an isolated pair of neutral C and Nb atoms, lowest electronic state found, relative to the separate atoms / scalar-relativistic CCSD(T) (remark: not checked against measurements) / two-body interaction energy at 0.9 Å separation 60.44 eV / two-body interaction energy at 1 Å separation 33.12 eV / two-body interaction energy at 1.1 Å separation 16.60 eV / two-body interaction energy at 1.2 Å separation 6.826 eV / two-body interaction energy at 1.3 Å separation 1.036 eV / two-body interaction energy at 1.4 Å separation -2.339 eV
two-atom system of uncharged Ge and Hg in free space, lowest electronic state found, relative to the separate atoms / scalar-relativistic r2SCAN (remark: not checked against measurements) / two-body interaction energy at 0.35 Å separation 8836.3 eV / two-body interaction energy at 0.4 Å separation 6074.7 eV / two-body interaction energy at 0.45 Å separation 4293.8 eV / two-body interaction energy at 0.5 Å separation 3071.2 eV / two-body interaction energy at 0.6 Å separation 1615.0 eV / two-body interaction energy at 0.7 Å separation 910.8 eV
two-atom system of uncharged Ca and Lu in free space, lowest electronic state found, relative to the separate atoms / scalar-relativistic ωB97M-V (remark: not checked against measurements) / two-body interaction energy at 2.2 Å separation 2.530 eV / two-body interaction energy at 2.4 Å separation 1.474 eV / two-body interaction energy at 2.6 Å separation 0.849 eV / two-body interaction energy at 2.8 Å separation 0.528 eV
two-atom system of uncharged Cu and As in free space, lowest electronic state found, relative to the separate atoms / scalar-relativistic LDA (remark: not checked against measurements) / two-body interaction energy at 1.2 Å separation 34.26 eV / two-body interaction energy at 1.3 Å separation 20.05 eV / two-body interaction energy at 1.4 Å separation 11.14 eV / two-body interaction energy at 1.5 Å separation 5.481 eV / two-body interaction energy at 1.6 Å separation 1.896 eV / two-body interaction energy at 1.8 Å separation -1.708 eV
two-atom system of uncharged Fe and Sn in free space, lowest electronic state found, relative to the separate atoms / scalar-relativistic ωB97M-V (remark: not checked against measurements) / two-body interaction energy at 0.7 Å separation 618.4 eV / two-body interaction energy at 0.8 Å separation 379.3 eV / two-body interaction energy at 0.9 Å separation 243.0 eV / two-body interaction energy at 1 Å separation 158.5 eV / two-body interaction energy at 1.1 Å separation 102.6 eV / two-body interaction energy at 1.2 Å separation 66.63 eV
an isolated pair of neutral P and Cl atoms, lowest electronic state found, relative to the separate atoms / scalar-relativistic LDA (remark: not checked against measurements) / two-body interaction energy at 1.6 Å separation -1.238 eV / two-body interaction energy at 1.8 Å separation -3.825 eV
an isolated pair of neutral Si and Pd atoms, lowest electronic state found, relative to the separate atoms / scalar-relativistic MP2 (remark: not checked against measurements) / two-body interaction energy at 0.2 Å separation 11499.2 eV / two-body interaction energy at 0.25 Å separation 7052.8 eV / two-body interaction energy at 0.3 Å separation 4650.6 eV / two-body interaction energy at 0.35 Å separation 3243.2 eV / two-body interaction energy at 0.4 Å separation 2298.3 eV / two-body interaction energy at 0.45 Å separation 1643.4 eV
two-atom system of uncharged P and Sr in free space, lowest electronic state found, relative to the separate atoms / scalar-relativistic CCSD(T) (remark: not checked against measurements) / two-body interaction energy at 0.5 Å separation 1150.0 eV / two-body interaction energy at 0.6 Å separation 648.5 eV / two-body interaction energy at 0.7 Å separation 400.1 eV / two-body interaction energy at 0.8 Å separation 264.6 eV / two-body interaction energy at 0.9 Å separation 179.9 eV / two-body interaction energy at 1 Å separation 121.6 eV
two-atom system of uncharged He and Ti in free space, lowest electronic state found, relative to the separate atoms / scalar-relativistic MP2 (remark: not checked against measurements) / two-body interaction energy at 0.25 Å separation 717.0 eV / two-body interaction energy at 0.3 Å separation 485.7 eV / two-body interaction energy at 0.35 Å separation 337.1 eV / two-body interaction energy at 0.4 Å separation 239.4 eV / two-body interaction energy at 0.45 Å separation 174.1 eV / two-body interaction energy at 0.5 Å separation 129.5 eV
two-atom system of uncharged He and N in free space, lowest electronic state found, relative to the separate atoms / scalar-relativistic CCSD(T) (remark: not checked against measurements) / two-body interaction energy at 0.25 Å separation 264.7 eV / two-body interaction energy at 0.3 Å separation 177.0 eV / two-body interaction energy at 0.35 Å separation 120.7 eV / two-body interaction energy at 0.4 Å separation 83.52 eV / two-body interaction energy at 0.45 Å separation 58.57 eV / two-body interaction energy at 0.5 Å separation 41.60 eV
two-atom system of uncharged Nb and Te in free space, lowest electronic state found, relative to the separate atoms / scalar-relativistic r2SCAN (remark: not checked against measurements) / two-body interaction energy at 0.8 Å separation 613.8 eV / two-body interaction energy at 0.9 Å separation 386.1 eV / two-body interaction energy at 1 Å separation 253.4 eV / two-body interaction energy at 1.1 Å separation 170.1 eV / two-body interaction energy at 1.2 Å separation 115.1 eV / two-body interaction energy at 1.3 Å separation 78.21 eV
an isolated pair of neutral Cl and La atoms, lowest electronic state found, relative to the separate atoms / scalar-relativistic r2SCAN (remark: not checked against measurements) / two-body interaction energy at 0.25 Å separation 9845.3 eV / two-body interaction energy at 0.3 Å separation 6441.4 eV / two-body interaction energy at 0.35 Å separation 4332.2 eV / two-body interaction energy at 0.4 Å separation 3037.9 eV / two-body interaction energy at 0.45 Å separation 2207.3 eV / two-body interaction energy at 0.5 Å separation 1647.4 eV